Computed values

compound	case	theory	remark	energy change from the stoichiometric interface (relative to F2 at 0 K, uncorrected) [eV per F added]
(001)-oriented polar orthorhombic ZrO2 (space group Pca2_1) between short-circuited titanium-terminated TiN(111) electrodes	8 cation planes thick, rock-salt TiN strained to fit the film, abrupt single-domain model, polarization counted from cubic fluorite, with 1/2 F added for each outermost cation at its top interface, polarized toward the top interface	LDA on r2SCAN+rVV10 geometries	not checked against measurements; includes any change in the interface's reconstruction	-4.87